First-principles data

clean (100)-oriented TiN surface, reaction [C6H6N]* + Ru(chd)(CO)3 → [C6H6N]Ru(chd)(CO)2* + CO (Ru(chd)(CO)3 = tricarbonyl(1,3-cyclohexadiene)ruthenium) at a full inhibitor layer of aniline (bound by aniline → C6H6N* + ½ H2; 4.5 per nm²), less one molecule per cell,, 1.78 nm² cell, gas at 10 Pa; transition-state theory on optB88-vdW//r²SCAN+rVV10 (remark: not checked against measurements; a spectator ligand has slipped on or left its metal; an unconfirmed saddle; the separated products may be too high; with estimated vibrations); log10(r$_{net}$ / s⁻¹) per site at 150 °C, competing reactions neglected -20.3; log10(r$_{net}$ / s⁻¹) per site at 250 °C, competing reactions neglected -16.8; log10(r$_{net}$ / s⁻¹) per site at 350 °C, competing reactions neglected -14.4
amorphous HfO$_{2}$ surface bearing 6.7 OH groups per nm², reaction O-H* + Hf(NEtMe)4 → O-Hf(NEtMe)3* + HNEtMe (Hf(NEtMe)4 = tetrakis(ethylmethylamido)hafnium) at a full inhibitor layer of bis(dimethylamino)dimethylsilane (bound by SiMe2(NMe2)2 + H* → SiC4H12N* + C2H7N; 1.7 per nm²), 1.19 nm² cell, gas at 10 Pa; transition-state theory on r²SCAN+rVV10 (remark: not checked against measurements; a surface atom is drawn up, over an unknown barrier; an unconfirmed saddle; one patch of a glass that a learned potential made; with estimated vibrations); log10(r$_{net}$ / s⁻¹) per site at 150 °C, competing reactions neglected -15.2; log10(r$_{net}$ / s⁻¹) per site at 250 °C, competing reactions neglected -13.4; log10(r$_{net}$ / s⁻¹) per site at 350 °C, competing reactions neglected -12.1
clean ruthenium (0001) surface, reaction [C7H18NSi]* + Ru(EtCp)2 → EtCp* + [C7H18NSi]Ru(EtCp)* (Ru(EtCp)2 = bis(ethylcyclopentadienyl)ruthenium) at a full inhibitor layer of (diethylamino)trimethylsilane (bound by SiMe3(NEt2) → SiC7H18N* + ½ H2; 1.9 per nm²), 1.57 nm² cell, gas at 10 Pa; transition-state theory on r²SCAN+rVV10 (remark: not checked against measurements; from a constrained structure, not a true saddle; the final products' energy is unknown; with estimated vibrations); log10(r$_{net}$ / s⁻¹) per site at 150 °C, competing reactions neglected -50.9; log10(r$_{net}$ / s⁻¹) per site at 250 °C, competing reactions neglected -41.5; log10(r$_{net}$ / s⁻¹) per site at 350 °C, competing reactions neglected -35.0
bare W(110), reaction MoF6 → MoF5* + F* at a full inhibitor layer of butanal (bound by butanal → C4H7O* + ½ H2; 4.0 per nm²), less one molecule per cell,, 1.48 nm² cell, gas at 10 Pa; transition-state theory on rev-vdW-DF2//r²SCAN+rVV10 (remark: not checked against measurements; the product can fall back, so it assumes a further step that takes 1 s; with estimated vibrations); log10(r$_{net}$ / s⁻¹) per site at 250 °C, competing reactions neglected 0.9; log10(r$_{net}$ / s⁻¹) per site at 400 °C, competing reactions neglected 0.7; log10(r$_{net}$ / s⁻¹) per site at 550 °C, competing reactions neglected 0.6
(101) surface of α-cristobalite SiO$_{2}$ with an areal chlorine density of 4.9 nm⁻², reaction Mo(PhEt)2 → Mo(PhEt)* + PhEt (Mo(PhEt)2 = bis(ethylbenzene)molybdenum), 1.63 nm² cell, gas at 10 Pa; transition-state theory on r²SCAN+rVV10 (remark: this method missed its lab check on sticking probabilities; a higher saddle may lie on the way; a lower path may exist; an upper limit); log10(r$_{net}$ / s⁻¹) per site at 150 °C, competing reactions neglected -24.6; log10(r$_{net}$ / s⁻¹) per site at 250 °C, competing reactions neglected -20.0; log10(r$_{net}$ / s⁻¹) per site at 350 °C, competing reactions neglected -16.9; log10(r$_{net}$ / s⁻¹) per site at 450 °C, competing reactions neglected -14.6
clean copper (111) surface, reaction [C5H4N]* + Ru(PhEt)(Et-chd) → [C5H4N]Ru(PhEt)* + Et-chd (Ru(PhEt)(Et-chd) = (1-ethyl-1,4-cyclohexadiene)(ethylbenzene)ruthenium) at a full inhibitor layer of pyridine (bound by pyridine → C5H4N* + ½ H2; 4.7 per nm²), 1.48 nm² cell, gas at 10 Pa; transition-state theory on r²SCAN+rVV10 (remark: not checked against measurements; a surface atom is drawn up, over an unknown barrier; from a constrained structure, not a true saddle; the final products' energy is unknown; with estimated vibrations); log10(r$_{net}$ / s⁻¹) per site at 150 °C, competing reactions neglected -36.8; log10(r$_{net}$ / s⁻¹) per site at 250 °C, competing reactions neglected -29.7; log10(r$_{net}$ / s⁻¹) per site at 350 °C, competing reactions neglected -24.8